Calculated properties

formula	space group	system	method	remark	result
LiCd₂GaS₄	I4̄2m, tetragonal	-	DFT-LDA	without LO-TO splitting	maximum zone-center phonon frequency (no LO-TO splitting) 374 cm-1
Pt2Si3	P63/mmc	-	HSEsol	-	density of states N(E) averaged over approximately E_F ± 0.2 eV 0.211 states/eV per atom
Bi₂S₂Te	I4/mmm, tetragonal	-	GGA-PBEsol	doubtful: the cell is unstable against strain in DFT	elastic stiffness coefficient c11 66.73 GPa; elastic stiffness coefficient c12 67.43 GPa; elastic stiffness coefficient c13 32.71 GPa; elastic stiffness coefficient c33 74.48 GPa; elastic stiffness coefficient c44 -189.3 GPa
Cu2Ga2STe3	C2	+2% biaxial strain in the (001) plane, other dimensions held	N12	-	calculated band-gap energy 0.42 eV
AgIn₂PSe₂	I4̄m2, tetragonal	-	PET-MAD-S 1.6 (machine-learned potential)	without LO-TO splitting	maximum zone-center phonon frequency (no LO-TO splitting) 309 cm-1
Hf₃TiCN₃	Pm3̄m, cubic	-	r²SCAN	without LO-TO splitting	maximum zone-center phonon frequency (no LO-TO splitting) 606 cm-1
WV2C2	R-3m	-	optB86b-vdW	-	ΔE_f -0.29 eV per atom
Mg₃ZnGa₂Al₃	P6̄2m, hexagonal	-	HSE	-	bulk modulus B 63 GPa
ordered Ga₀.₅Al₀.₅Sb	I4̄2d, tetragonal	-	B3PW91	-	calculated minimum direct band gap 1.705 eV
Ba3In2O5Se	P4/mmm	-	SevenNet-0 (machine-learned potential)	without LO-TO splitting	maximum zone-center phonon frequency (no LO-TO splitting) 625 cm-1
CsKLi₄LaAcAs₄	Cm, monoclinic	-	PET-MAD-S 1.6 (machine-learned potential)	-	ΔE_f -1.06 eV per atom
Li₃AlGa₂O₆	P3̄1m, trigonal	-	HISS	-	calculated band-gap energy 7.77 eV
Sr₄ZnS₅	I4/mmm, tetragonal	-	r²SCAN	-	lowest zone-center optical phonon frequency (negative if imaginary) -170.9 cm-1; direction-averaged optical dielectric constant 5.070; long-wavelength refractive index n_∞ averaged over polarisation directions 2.252; birefringence n_∥ − n_⊥ relative to the optic axis -0.027
BaSbAsO6	P312	at 8 GPa	DFT-LDA	-	lowest zone-center optical phonon frequency (negative if imaginary) 118.3 cm-1
CdHgZn₂S₄	Cm, monoclinic	-	r²SCAN	-	lowest zone-center optical phonon frequency (negative if imaginary) 26.32 cm-1
Sr₃Al₂Se₆	I4/mmm, tetragonal	-	MACE-MPA-0 (machine-learned potential)	-	lowest zone-center optical phonon frequency (negative if imaginary) 37.16 cm-1
NaAgCaSnS₄	I4̄, tetragonal	-	GGA-PBEsol	-	Debye temperature Θ_D from the average sound velocity 178.3 K
CdSiN₂	I4̄2d, tetragonal	-	HSE06+BSE	-	BSE refractive index at 589 nm 2.377
Ta₂WMoP₄	Pmm2, orthorhombic	-	MACE-MPA-0 (machine-learned potential)	-	VRH shear modulus G 128.8 GPa; E_Hill 323.1 GPa; VRH Poisson's ratio 0.255; v_L (polycrystal) 6.026 km s⁻¹; polycrystalline shear wave velocity 3.458 km s⁻¹; Debye temperature Θ_D from the average sound velocity 466.2 K
ordered ZnSe₀.₅Te₀.₅	R3m, rhombohedral	ε_biax = +2% in the (0001) plane	Stillinger-Weber (force field)	-	volume 26.3 Å³ per atom
BaTaN₂	R3̄m, rhombohedral	-	r²SCAN	without LO-TO splitting	maximum zone-center phonon frequency (no LO-TO splitting) 558 cm-1
Na₂InBiI₆	R3, rhombohedral	-	TASK	-	hole conductivity effective mass (directional harmonic mean) 0.513 m₀
Sn₂HfSiO₈	Imm2, orthorhombic	-	PBE0	-	calculated minimum direct band gap 4.579 eV
Zr₃Si₃N₈	R3̄m, rhombohedral	-	optB88-vdW	-	volume 11.1 Å³ per atom
manganese(II) metasilicate	R3̄, rhombohedral	-	PBEsol+DMFT	-	largest long-lived d-shell local moment in the paramagnetic state 4.845 μ_B; max. d-shell μ_inst 4.860 μ_B
HfTiO4	P21/m	-	HSE	-	calculated minimum direct band gap 4.489 eV
P₂Te₅	Fdd2, orthorhombic	-	GW (G0W0 from r²SCAN)	-	calculated band-gap energy 1.01 eV
Hf₂InN	P6₃/mmc, hexagonal	-	GGA-PBEsol	-	density of states N(E) averaged over approximately E_F ± 0.2 eV 0.354 states/eV per atom; VRH shear modulus G 98.29 GPa; E_Hill 244.0 GPa; elastic stiffness coefficient c11 291.4 GPa; elastic stiffness coefficient c12 78.91 GPa; elastic stiffness coefficient c13 104.8 GPa
MoOBr₂I₂	C2/m, monoclinic	-	r²SCAN+rVV10	-	ΔE_f -1.00 eV per atom
KAgSe	Cmcm, orthorhombic	-	GGA-PBEsol	-	calculated minimum direct band gap 2.111 eV
ordered Ba₀.₈Sr₀.₂Te	R3̄m, rhombohedral	uniaxial [0001] strain of +3.6%, laterally clamped	SevenNet-0 (machine-learned potential)	-	lowest zone-center optical phonon frequency (negative if imaginary) 25.18 cm-1
Rb₄Li₄Te₃Se	I4mm, tetragonal	-	mBEEF	-	electron effective mass m* 0.30 m₀